First-principles data

Crystal; Case; Method; Remark; Binding energy (positive if bound) relative to interstitial H 4.9 Å into the amorphous InGa3Zn2O8 (Fermi level at the VBM of amorphous InGa3Zn2O8) [eV]; Binding energy (positive if bound) relative to interstitial H 4.9 Å into the amorphous InGa3Zn2O8 (Fermi level at mid-gap of amorphous InGa3Zn2O8) [eV]; Binding energy (positive if bound) relative to interstitial H 4.9 Å into the amorphous InGa3Zn2O8 (Fermi level at the CBM of amorphous InGa3Zn2O8) [eV]
missing O atom with H added, near the boundary of amorphous HfO2 on amorphous InGa3Zn2O8; 2.5 Å into the amorphous InGa3Zn2O8 from interface 1; r²SCAN; "one site in one model; includes a wider rearrangement of the stack; a lower structure may be missing; the passivant doesn't stay bonded at the defect; not checked against measurements"; 0.16; 0.16; 0.16